DFT (LDA) run on Sc6InN7 in Immm, under +4.5% shear between [100] and [001] (remark: doubtful: the gap is so narrow that the bands may be inverted) finished: electron band mass = 0.24 mₑ
revPBE run on CsH2SbO4 in P21, (001) biaxial strain, ε = -2.25% finished: electron band mass = 0.73 mₑ
DFT-PBE run on ScYGaN3 in C2/c (remark: doubtful) finished: electron band mass = 0.17 mₑ
DFT-PBEsol run on Li4TeSeO8 in Amm2 finished: electron band mass = 0.69 mₑ
DFT-r2SCAN run on ordered Ca0.5Sr0.5O2 in I422 finished: electron band mass = 0.77 mₑ
DFT-PBEsol run on ordered Sc0.5Al0.5N in R3m, (10-10) biaxial strain, ε = -0.75% (remark: doubtful) finished: electron band mass = 1.62 mₑ
DFT (LDA) run on TlGeI3 in P21/m finished: electron band mass = 0.33 mₑ
DFT-PBEsol run on ordered Hf0.25Zr0.25Ti0.5O2 in Pmm2 finished: electron band mass = 0.71 mₑ
DFT-PBE run on HfSnSi2O8 in I-4m2, on the lattice of HfGeSi2O8 finished: electron band mass = 0.43 mₑ
r²SCAN+rVV10+SOC run on SnZnTe2 in P-6m2 (remark: doubtful) finished: electron band mass = 0.45 mₑ
rev-vdW-DF2 run on HfSn2S3Se3 in Cm (remark: doubtful: the gap is so narrow that the bands may be inverted) finished: electron band mass = 0.69 mₑ
GLLB-SC run on BaCdF4 in R-3m finished: electron band mass = 0.68 mₑ
DFT-PBE run on argutite (germanium oxide), (001) biaxial strain, ε = -2% finished: electron band mass = 0.21 mₑ
DFT-PBE run on ordered Cd0.25Mg0.75O in Cm finished: electron band mass = 0.29 mₑ
AM05 run on ordered Sc0.5In0.5N in R-3m finished: electron band mass = 0.69 mₑ
SCAN run on HfGeSi2O8 in P3m1 finished: electron band mass = 0.67 mₑ
LAK run on β-tetraphosphorus pentasulfide, under +5.4% shear between [100] and [010] finished: electron band mass = 0.85 mₑ
DFT-PBE run on ordered SrHf0.5Ti0.5O3 in I4/m, +2% strain applied along the [110] axis (remark: doubtful) finished: electron band mass = 0.82 mₑ
DFT-PBEsol run on ordered Zr0.25Hf0.75O2 in C222, +2% biaxial (010) strain at constant perpendicular cell length finished: electron band mass = 0.62 mₑ
DFT (LDA) run on GeSiAs2O in Cc, -2.4% biaxial strain in the (100) plane finished: electron band mass = 0.31 mₑ
DFT-PBEsol run on ordered HfGe0.5Si0.5O4 in C2 finished: electron band mass = 0.70 mₑ
DFT-PBEsol run on ordered PbHf0.5Zr0.5O3 in Fm-3m finished: electron band mass = 0.26 mₑ
DFT-r2SCAN run on ThZr2O6 in P-31m (remark: doubtful) finished: electron band mass = 2.16 mₑ
DFT-PBE run on ordered Mg0.5Cd0.5S in R3m finished: electron band mass = 0.19 mₑ